## amorphous HfO2 surface with an OH density of 6.7 nm⁻², reaction C6H6O3P* + H* → C6H6 + HO3P* at a full inhibitor layer of phenylphosphonic acid (bound by PhPO3H2 + OH* → PC6H5O3* + H* + H2O; 3.3 per nm²), 1.19 nm² of surface per supercell
transition-state theory on rev-vdW-DF2//r2SCAN+rVV10 results
remark: r2SCAN+rVV10 missed its lab check on layers' densities and losses; one patch of a glass that a learned potential made; other bonds change too; the loss may only thin the layer
log10 of the net rate per site in s⁻¹ at 150 °C, ignoring competing reactions: -14.1
log10 of the net rate per site in s⁻¹ at 250 °C, ignoring competing reactions: -8.9
log10 of the net rate per site in s⁻¹ at 350 °C, ignoring competing reactions: -5.3
log10 of the net rate per site in s⁻¹ at 450 °C, ignoring competing reactions: -2.8

## bare TiN(100), reaction Ru(tmm)(CO)3 → Ru(tmm)(CO)2* + CO* (Ru(tmm)(CO)3 = tricarbonyl(trimethylenemethane)ruthenium) at a full inhibitor layer of 1,2-ethanedithiol (bound by ethanedithiol → C2H5S2* + ½ H2; 3.4 per nm²), 1.78 nm² cell, gas at 10 Pa
transition-state theory on r2SCAN+rVV10 results
remark: not checked against measurements; an unconfirmed saddle; its electronic state is in doubt; the product can fall back, so it assumes a further step that takes 1 s; the reference layer relaxed to a lower form; with estimated vibrations
log10 of the net rate per site in s⁻¹ at 150 °C, ignoring competing reactions: -17.4
log10 of the net rate per site in s⁻¹ at 250 °C, ignoring competing reactions: -15.9
log10 of the net rate per site in s⁻¹ at 350 °C, ignoring competing reactions: -15.5